MoN3Ta2 [P-62m, No. 189], V_Mo×, 36-atom host supercell, chemical potentials taken from the elemental phases
functional: SCAN+rVV10
remark: doubtful: it includes the strain energy of another functional's geometry
defect formation energy: 0.3 eV

Al2GaInN4 [C2/m, No. 12], (010) slab, 7.5 Å thick layer
functional: HISS
calculated electronic band gap: 1.0 eV

NbO6Ta2 [P4_2/mnm, No. 136], (001) slab, 13.0 Å thick layer
functional: HSE06
calculated electronic band gap: 0.0 eV

ordered Ba0.75Ca0.25Te [P2/c, No. 13], Ar_i×, 32 atoms per supercell
functional: LDA
calculated largest eigenvalue gap in the neighborhood of the Fermi level: 1.399 eV
calculated energy of the lowest unoccupied state relative to the highest occupied state: 1.399 eV

La5S2Se2Tl [Cm, No. 8]
functional: PBEsol
atomic volume: 27 Å3/atom

Al2As2GaP [Imm2, No. 44], (010) slab, 17.8 Å thick layer
functional: r²SCAN
valence band maximum below the vacuum level: 5.5 eV

Sb8Se3 [C2/m, No. 12], S_Se (3-fold site), on 1 of 9 sublattice sites
functional: LDA
remark: doubtful: it includes the strain energy of another functional's geometry
substitution energy E_sub: -0.1 eV

GeO8SiSn2 [Imm2, No. 44]
functional: HSE06
calculated min. direct gap: 3.792 eV
reciprocal of the direction-averaged inverse hole effective mass: 1.377 m0

Ga4O7Sr [C2/c, No. 15], Sn_Ga (site 1 of 2), on 1 of 8 sublattice sites
functional: PBEsol+D3(BJ)
remark: doubtful: it includes the strain energy of another functional's geometry
substitution energy E_sub: 2.2 eV

Ba2Se5Si [Cm, No. 8], V_Si×, 32-atom host supercell, chemical potentials taken from the elemental phases
functional: r²SCAN
remark: doubtful: the cell, or its vacuum, may be too small for this result
defect formation energy: 3.5 eV

Al4CuIr3La2 [C222, No. 21], Cu_Al× (site 1 of 3), 30 atoms per supercell
functional: PBEsol
density of states within about 0.4 eV of the Fermi energy: 0.638 states/eV per atom

BiO3V [Pnma, No. 62], (100) slab, 5.6 Å thick layer
functional: LDA+U
remark: doubtful: it includes the strain energy of another functional's geometry
surface formation energy: 1.6 J m-2